[DFT (r2SCAN)] LaPtNiSi (R3m): resistivity from phonons at 300 K (in the basal plane) = 12.45 μΩ cm, resistivity from phonons at 300 K (along c) = 46.66 μΩ cm, electron-phonon coupling constant λ = 0.354, electrons' mean free path at 300 K = 8.633 nm
[DFT (r2SCAN)] Lu₂NO (R-3m): resistivity from phonons at 300 K (in the basal plane) = 12.85 μΩ cm, resistivity from phonons at 300 K (along c) = 16.00 μΩ cm, electron-phonon coupling constant λ = 0.432, electrons' mean free path at 300 K = 9.173 nm
[DFT (r2SCAN)] PdNiGa (P4/nmm): resistivity from phonons at 300 K (in the basal plane) = 9.919 μΩ cm, resistivity from phonons at 300 K (along c) = 10.94 μΩ cm, electron-phonon coupling constant λ = 0.246, electrons' mean free path at 300 K = 10.05 nm
[DFT (r2SCAN)] Ta₂Pd (I4/mcm), on the lattice of Ta2Ni: resistivity from phonons at 300 K (in the basal plane) = 69.02 μΩ cm, resistivity from phonons at 300 K (along c) = 38.25 μΩ cm, electron-phonon coupling constant λ = 0.824, electrons' mean free path at 300 K = 2.244 nm